Simulation summary

Calculations on SiCl4 adsorbate on a hydroxylated monoclinic HfO2(001) surface with a bridging OH coverage of 7.6 per nm² (molecular adsorption, coverage 0.95 nm⁻²) with r²SCAN+rVV10 yield a net Bader charge of the adsorbate of 0.07 e and a vacuum level shift ΔE_vac due to adsorption of 0.43 eV.
Calculations on benzotriazole adsorbed on amorphous SiO2 with 4.1 Si-CH3 per nm² (molecular adsorption, coverage 0.69 nm⁻²) with r²SCAN+rVV10 (remark: one small patch, and a learned potential made the glass) yield a net Bader charge of the adsorbate of 0.01 e and a vacuum level shift ΔE_vac due to adsorption of 0.23 eV.
With r²SCAN+rVV10, we obtain for NiCp2 adsorbed on bare Ru(0001) (coverage 0.99 per nm², intact) (remark: partly dissociated, with a bond stretched by over 18%) a net Bader charge of the adsorbate of -0.67 e, an adsorbate-induced work function change of -1.43 eV and an unsigned net spin moment of the adsorbate by Hirshfeld population analysis of 0.00 μ_B.
Calculations on aniline adsorbed on fluorinated β-Ga2O3(010), with 2.9 terminal F and 8.7 bridging F per nm² (molecular adsorption, coverage 0.73 nm⁻²) with r²SCAN+rVV10 (remark: the surface is metastable, as it has a lower form; a bond of the surface opens) yield a net Bader charge of the adsorbate of 0.26 e and a vacuum level shift ΔE_vac due to adsorption of -0.63 eV.
With rev-vdW-DF2, we obtain for SiHN(C(CH3)(NCH3))(CH3)/Co(0001) a net Bader charge of the adsorbate of 0.09 e, a work function change upon adsorption at one adsorbate per 0.85 nm² of -1.71 eV and a highest adsorbate normal-mode frequency (harmonic approximation) of 3080 cm⁻¹.
With rev-vdW-DF2, we obtain for HCOOH adsorbed on Rh(111) precovered with 9.9 CO per nm² (1.01 nm² cell) a net Bader charge of the adsorbate of 0.10 e, a change in work function due to adsorption of -0.53 eV and a highest adsorbate normal-mode frequency (harmonic approximation) of 3368 cm⁻¹.
Calculations on ZrCp(NMe2)3 adsorbed on bare Ni(111) (molecular adsorption, coverage 1.20 nm⁻²) with r²SCAN+rVV10 yield a net Bader charge of the adsorbate of -0.07 e, an adsorbate-induced work function change of -1.93 eV and an unsigned net spin moment of the adsorbate by Hirshfeld population analysis of 0.02 μ_B.
Calculations on CO on hydroxylated wz-ZnO(0001) with 5.6 nm⁻² bridging OH (molecular adsorption, coverage 0.92 nm⁻²) with r²SCAN+rVV10 (remark: the slab has an unscreened polarization field; a bond of the surface opens) yield a net Bader charge of the adsorbate of 0.03 e and a vacuum level shift ΔE_vac due to adsorption of 1.12 eV.
With r²SCAN+rVV10, we obtain for NF3/AlN(0001) with NH2 and NH3 on the top-layer Al atoms in a 3:1 ratio (molecular adsorption, coverage 1.00 nm⁻²) (remark: the slab has an unscreened polarization field) a net Bader charge of the adsorbate of -0.02 e and a vacuum level shift ΔE_vac due to adsorption of 0.09 eV.
With rev-vdW-DF2, we obtain for AlH(acac) adsorbed on Al-terminated RuAl(100) (acac: acetylacetonate) a net Bader charge of the adsorbate of -1.16 e, a work function change upon adsorption at one adsorbate per 1.07 nm² of 0.23 eV and a highest adsorbate normal-mode frequency (harmonic approximation) of 3053 cm⁻¹.
With rev-vdW-DF2, we obtain for MoO2(HBr)(NH) adsorbed on Mo/N-terminated β-Mo2N(001) (remark: some starts fell apart, so it may be short-lived) a net Bader charge of the adsorbate of -1.29 e, a work function change upon adsorption at one adsorbate per 1.08 nm² of 0.27 eV and a highest adsorbate normal-mode frequency (harmonic approximation) of 3407 cm⁻¹.
Calculations on COH(ads) on HfN(100) with Hf/N termination with rev-vdW-DF2 (remark: the program warned about an electronic state) yield a net Bader charge of the adsorbate of -0.62 e, a work function change upon adsorption at one adsorbate per 1.03 nm² of -0.04 eV and a highest adsorbate normal-mode frequency (harmonic approximation) of 3625 cm⁻¹.